Calculated properties

| crystal | case | functional | remark | Bader partial charge on the reacting Ni atom in the transition-state structure [e] | Bader partial charge on the reacting Si atom in the transition-state structure [e] | Bader partial charge on the reacting Ru atom in the transition-state structure [e] | Bader partial charge on the reacting C atom in the transition-state structure [e] |
|---|---|---|---|---|---|---|---|
| NiSi(010) (bare, space group Pnma, shortest axis b) | reaction Ru(dmbd)(CO)3 → Ru(dmbd)(CO)2* + CO* (Ru(dmbd)(CO)3 = tricarbonyl(2,3-dimethylbutadiene)ruthenium), 1.13 nm² cell | r2SCAN+rVV10 | the slab has a lower form | -0.34 | 0.42 | 0.58 | 0.77 |